MgO (Fm-3m), (001) surface, 6.3 Å film | HSE03 | computed VBM–CBM gap 4.60 eV [expt.: bulk MgO (Fm-3m): band gap = 7.77 eV]
Lu4S5O (C2), As substituting for S (site 3 of 3), 20% As | AM05 | M$_{tot}$ per cell 0.943 Bohr magnetons | highest spin magnetic moment among all atomic sites 0.284 Bohr magnetons